compound  space group  system  method  remark  result
Be2Ta  Fd-3m, #227  Cu replacing Ta, 1 out of 8  PBE  -  average DOS within approximately ±0.4 eV of the Fermi level 0.545 states/eV per atom
beta-titanium trichloride  P6_3/mcm, #193  -  PBE+D3(BJ)  doubtful  average DOS within approximately ±0.4 eV of the Fermi level 0.495 states/eV per atom; spin polarization P close to the Fermi level 15.41 %
Hf3Nb5N8  Pmm2, #25  As replacing N (site 2 of 4), 1 out of 16  PBE  -  average DOS within approximately ±0.4 eV of the Fermi level 0.317 states/eV per atom
PtBiTe  P213  -  r²SCAN  -  average DOS within approximately ±0.4 eV of the Fermi level 0.434 states/eV per atom